Calculated properties

* AlB3Sb4 (R3m, No. 160): DFT (PBEsol) V/N 20.4 Å^3/atom
* InSbSe2 (P4/mmm, No. 123): DFT (LDA) V/N 25.5 Å^3/atom
* MnFe2Co3 (P4/mmm), -2.4% biaxial strain in the (110) plane: hybrid DFT (HSE06) V/N 11.5 Å^3/atom
* BeS (beryllium sulphide) (P4/nmm, No. 129): r2SCAN+D3(BJ) V/N 15.8 Å^3/atom